Calculated properties

At the RPBE-D3//r2SCAN+rVV10 level, acetic acid adsorbed on bare anatase TiO2(001) (coverage 0.78 per nm², reacted: split into C2H3O2 (on Ti) and H (on O), 1 O-H bond opened) (remark: the real surface's reconstruction is left out; the surface is metastable, as it has a lower form; other products may be lower) shows an energy change on reactive adsorption of the gas-phase molecule (negative if exothermic) of -2.27 eV. At the DFT-HSE06 level, La on Hf's site next to Ta on Hf's site in HfO2 (Pca21) (charge -1, spin 1/2, about C1 symmetry, nucleus: Hf with 7 O at 2.04 to 2.23 Å, 3.5 Å from the atom with the most spin) (remark: hardly checked against measurements for such a metal; the electron may be partly the host's own; the isotropic part lacks core polarization) shows a smallest-magnitude principal value of the ¹⁷⁷Hf hyperfine tensor of 14.1 MHz, a ¹⁷⁷Hf principal hyperfine coupling constant (middle by magnitude) of 15.0 MHz and a ¹⁷⁷Hf HFC principal value A_ii (greatest in magnitude) of 15.9 MHz. According to LAK on r2SCAN geometries, an O atom (bonded to 1 In, 1 Ga and 2 Zn; 3.55 Å from the defect) at an O vacancy holding two H (charge 0; as two H on metals; the missing O was bonded to 2 In, 1 Ga and 1 Zn; nearest metals Zn at 1.7 Å, Ga at 2.0 Å, In at 2.8 Å, In at 2.8 Å and In at 3.2 Å) in non-crystalline In–Ga–Zn oxide with [In]:[Ga]:[Zn] = 3:2:1 (remark: such values missed their lab check; a learned potential made the glass; includes a lasting rearrangement of the glass) has a nuclear quadrupole coupling constant C_Q of ¹⁷O of -2.22 MHz. According to optB86b-vdW on r2SCAN geometries, vacancy-assisted W migration in HfB2 (P6/mmm) (replacing hafnium, with a hafnium-site vacancy as its partner) (remark: not checked against measurements; a lower path may be missing; activation energies built on it missed their lab check) has an E_m in the (001) plane of 6.97 eV and an E_saddle,max (solute hops) − E_min (solute–vacancy pair) of 6.97 eV.